Simulation summary

Compound & Symmetry & System & Functional & Remark & Result \\
\hline
O2Si & P21/c & -2.4% biaxial strain in the (001) plane, other dimensions held & DFT (r2SCAN) & - & elastic strain energy 1.134 meV per atom; direction-averaged in-plane stress σip (positive for tension) -1.038 GPa \\
CsAlC2S6 & R-3 & - & DFT-PBEsol & - & E_form -0.29 eV/atom \\
Fe2Ga2S5 & P-3m1 & +2.4% uniaxial strain along [11-20] & DFT (r2SCAN) & not the ground state & magnetic moment 0.89 Bohr magnetons per atom \\
Br6CsLi4Rb & C2/m & - & DFT-PBEsol & - & atomic volume 27.5 Å3/atom \\
CuPt2Ti & I4/mmm & - & SevenNet-0 (machine-learned potential) & - & modulus of rigidity (Hill average) 42.92 GPa; Hill-averaged Young's modulus 120.0 GPa; C11 258.5 GPa; C12 186.2 GPa; C13 161.6 GPa; C33 241.6 GPa \\
RbKSe & F-43m & - & PET-OMat-S (machine-learned potential) & - & atomic volume 41.9 Å3/atom \\
Al2AsIn2N2P & Pmm2 & - & r2SCAN+rVV10 & - & near-Fermi-level density of states (DOS, window half-width ≈ 0.4 eV) 0.128 states/eV per atom \\
CuRh2Ta & P4/mmm & - & hybrid DFT (HSE06) & doubtful: it includes the strain energy of another functional's geometry & E_form -0.60 eV/atom \\
S2SeZn3 & P63mc & - & BEEF-vdW & - & E_form -0.81 eV/atom \\
MgBePb2As4 & I-4 & - & PET-OMAD-S (machine-learned potential) & without LO-TO splitting & maximum zone-center phonon frequency (no LO-TO splitting) 510 cm⁻¹ \\
CaMgO6ScW & Cm & - & SevenNet-l3i5 (machine-learned potential) & - & S-wave velocity of the polycrystalline material 3.506 km s⁻¹; θD from elastic constants 508.9 K \\
HgMgS2 & R-3m & +1% biaxial strain in the (0001) plane & DD-RSH-CAM & - & theoretical lowest direct bandgap 3.546 eV \\